Calculated properties

1. Ta4Al5 (I4/mmm): r2SCAN meta-GGA wavelength (dip in reflectance) 540 nm, reflectance (dip in reflectance) 46 %
2. Y2GeO5 (C2/c): r2SCAN meta-GGA mean Bader charge (Y) 2.27 e, mean Bader charge (Ge) 2.45 e, mean Bader charge (O) -1.40 e
3. MnGa2I6Cl2 (C2/m): r²SCAN+U+rVV10 electron density of states mass 0.84 m_e, effective density of conduction states at 300 K 1.9e+19 per cm³, distance to the next conduction band of its spin 0.33 eV, hole mass 2.8 m_e, hole density of states mass 2.9 m_e, effective density of valence states at 300 K 1.2e+20 per cm³
4. CaFe2(PO4)2(OH) (Pbam): r²SCAN+U electrons per atom (filled shells, O 2p) 5.1, band centre from the valence band top (filled shells, O 2p) -4.97 eV
5. SrPdO3 (P63mc): r2SCAN meta-GGA energy above hull 33 meV/atom, cohesive energy 4.48 eV/atom, density 5.77 g/cm³
6. Ir4PdIn5 (P4/mmm): r2SCAN meta-GGA mean interband ε2 from 800 to 2500 nm 22
7. MgTi (P4/nmm): r2SCAN meta-GGA mean Bader charge (Mg) 0.78 e
8. Ba4SrSn5O15 (P4/mmm): r2SCAN meta-GGA nearest neighbours (Sn–O) 2.02 Å, nearest neighbours (Sr–O) 2.86 Å, nearest neighbours (Ba–O) 2.91 Å
9. SiTeS (P21/c): HSE06 hybrid DFT computed least direct gap 2.75 eV, computed band gap with spin-orbit coupling 2.64 eV, computed least direct gap with spin-orbit coupling 2.72 eV
10. CaSbTe2 (P4/mmm): r²SCAN+rVV10 reflectance (450 nm) 45 %, reflectance (550 nm) 57 %, reflectance (633 nm) 60 %, reflectance (650 nm) 59 %
11. LiTaO3 (Pnma): r2SCAN meta-GGA distance to the next valence band 0.00 eV
12. Ti4O (Pmmm): r2SCAN meta-GGA mean interband ε2 from 800 to 2500 nm 34
13. KZnUN3 (P21/m): r2SCAN meta-GGA energy above hull 48 meV/atom, cohesive energy 4.52 eV/atom, density 6.21 g/cm³, formation energy with spin-orbit coupling -0.857 eV/atom
14. Cu2Ag3 (C2/m): r2SCAN meta-GGA colour CIELAB (L*) 91, colour CIELAB (a*) 3, colour CIELAB (b*) 13, colour CIELAB (C*) 13
15. Na2LaIrH8 (P-3m1): HSE06 hybrid DFT computed band gap 2.89 eV
16. K2NiO2 (I4/mmm): r²SCAN+U mean spins with what they induce (Ni) 2 μB
17. La4Pt7 (C222): r2SCAN meta-GGA states at the Fermi level 0.53 per eV per atom
18. Ti4NbRu5 (P4/mmm): r2SCAN meta-GGA permittivity at 633 nm (ε1) 22, permittivity at 633 nm (ε2) 34
19. antifluorite Ir2P: r2SCAN meta-GGA mean Bader charge (Ir) -0.17 e, mean Bader charge (P) 0.33 e
20. Pb3Zr2TiO9 (P3m1): r2SCAN meta-GGA electrons per atom (filled shells, Ti 3d) 1.9, band centre from the valence band top (filled shells, Ti 3d) -3.16 eV, electrons per atom (filled shells, O 2p) 4.9, band centre from the valence band top (filled shells, O 2p) -2.24 eV
21. Heusler LaAu2In: r2SCAN meta-GGA states at the Fermi level per eV per atom of its element (La 5d) 0.67, states at the Fermi level per eV per atom of its element (La 4f) 0.068, states at the Fermi level per eV per atom of its element (Au 5d) 0.084, states at the Fermi level per eV per atom of its element (In 5s) 0.027, states at the Fermi level per eV per atom of its element (In 5p) 0.63
22. Sr2NiZn2As3 (P63/mmc): r2SCAN meta-GGA mean Bader charge (Sr) 1.41 e, mean Bader charge (Ni) -0.26 e, mean Bader charge (Zn) 0.55 e, mean Bader charge (As) -1.22 e
23. Ag2In2SeS3 (C2): r²SCAN+rVV10 mean Bader basin volume (Ag) 22.7 Å³, mean Bader basin volume (In) 19.4 Å³, mean Bader basin volume (Se) 32.1 Å³, mean Bader basin volume (S) 27.9 Å³
24. MgNiP2O7 (P21/c): r²SCAN+U elastic constant (C44) 65.9 GPa, elastic constant (C55) 66.1 GPa, elastic constant (C66) 77.2 GPa, elastic constant (C15) -16.7 GPa, elastic constant (C25) -21.3 GPa, elastic constant (C35) 3.3 GPa